We ran HSE06 on Ca1 Cu1 Pt1 Si2 in I-4m2 (remark: without LO-TO splitting) and found that its top zone-centre optical mode is 403 1/cm.

When Au1 Fe1 O6 Sr2 in R-3 is calculated with PBEsol (remark: not the ground state; without LO-TO splitting), the top zone-centre optical mode is 550 1/cm.

We ran HSE06 on Ag1 Bi1 Cd1 in P6$_{3}$mc (remark: without LO-TO splitting) and found that its top zone-centre optical mode is 111 1/cm.

When Be1 Hg1 Te3 Zn1 in Imm2 is calculated with HSE06 (remark: without LO-TO splitting), the top zone-centre optical mode is 448 1/cm.

When Ca1 In3 in Pm-3m is calculated with PBEsol+D3(BJ) (remark: without LO-TO splitting), the top zone-centre optical mode is 206 1/cm.

When TaVMoRu in P4mm (+1.5% biaxial strain in the (100) plane) is calculated with r2SCAN (remark: without LO-TO splitting), the top zone-centre optical mode is 298 1/cm.

We ran HSE06 on Al1 Ga1 Nb1 Ti1 in Pmmm (remark: without LO-TO splitting) and found that its top zone-centre optical mode is 329 1/cm.

We ran PBEsol on Co1 Sn1 Zn2 in P6$_{3}$/mmc (remark: without LO-TO splitting) and found that its top zone-centre optical mode is 266 1/cm.

We ran PBEsol on Ag1 Cu1 Sc2 Se4 in Cm (remark: without LO-TO splitting) and found that its top zone-centre optical mode is 269 1/cm.

We ran HSE06 on LiSi2P3 in Imm2 (+0.75% shear strain between [001] and [100]) (remark: without LO-TO splitting) and found that its top zone-centre optical mode is 536 1/cm.

When Al2 Cs2 S1 Sb2 in C2/m is calculated with PET-OMAD-S (machine-learned potential) (remark: without LO-TO splitting), the top zone-centre optical mode is 393 1/cm.

We ran MACE-MPA-0 (machine-learned potential) on B2 PdAl (strained +3.38% in shear between [110] and [001]) (remark: without LO-TO splitting) and found that its top zone-centre optical mode is 235 1/cm.